Simulation summary

[r2SCAN+rVV10] ZrNi8Zn3 (P3m1), neutral Zr_Ni center (site 2 of 4), 36-atom cell: density of states within about 0.4 eV of the Fermi level = 0.822 states/eV per atom
[r2SCAN-L] MoTaS4 (P-6m2), As_S center (next to 3 Mo), 1 in 16: density of states within about 0.4 eV of the Fermi level = 0.515 states/eV per atom
[OFR2] Pd9Au2Zn (P4/mmm): density of states within about 0.4 eV of the Fermi level = 1.053 states/eV per atom
[DFT (PBEsol)] LaCr6S8 (R-3), P_S center (3-fold site), 1 in 16: density of states within about 0.4 eV of the Fermi level = 0.545 states/eV per atom
[r2SCAN+rVV10] CoTe (cobalt(II) telluride) (P4/nmm), Br_Te center, 1 in 16: density of states within about 0.4 eV of the Fermi level = 0.849 states/eV per atom
[MS0] Ca2ScPt4Si3 (C222), neutral O interstitial, 30-atom cell (remark: doubtful: the average over energy may be far from the value at the Fermi level itself, and can even change the other way): density of states within about 0.4 eV of the Fermi level = 0.479 states/eV per atom
[r2SCAN+SOC] MoPt5Cu4 (P4/mmm), Pd substituting for Pt (site 2 of 3), 10% Pd: density of states within about 0.4 eV of the Fermi level = 0.801 states/eV per atom
[r2SCAN+SOC] MoAlN2 (P3m1): density of states within about 0.4 eV of the Fermi level = 0.611 states/eV per atom
[DFT (PBEsol)] Ba2Au3Ga4Ge (C222): density of states within about 0.4 eV of the Fermi level = 0.492 states/eV per atom
[MS-B86bl] rock-salt ZrN (Fm-3m): density of states within about 0.4 eV of the Fermi level = 0.324 states/eV per atom
[HSE06 hybrid DFT] KTi2F7 (Cmmm): density of states within about 0.4 eV of the Fermi level = 0.000 states/eV per atom, largest spin moment on one atom = 0.803 μB
[DFT (PBEsol)] V2WFe (Fm-3m), Ti_V center, 1 in 16: density of states within about 0.4 eV of the Fermi level = 0.726 states/eV per atom